Q: What does rVV10 give for a neutral vacancy on the Cs sublattice (V_Cs) (site 1 of 2) in Cs2Sn2O3 (cesium tin oxide) [R-3m, No. 166] (28-atom supercell, elemental reference states) (remark: doubtful: it includes the strain energy of another functional's geometry)?
A: The defect formation enthalpy ΔH_f is 3.08 eV.